BEEF-vdW gives a neutral Y vacancy (next to 3 Ge, 2 Se and 1 Te) in monoclinic Y6Ge3Se2Te (C2/m) (supercell of 36 atoms) a density of electronic states g(E) within roughly 0.4 eV on either side of the Fermi level of 0.365 states/eV per atom.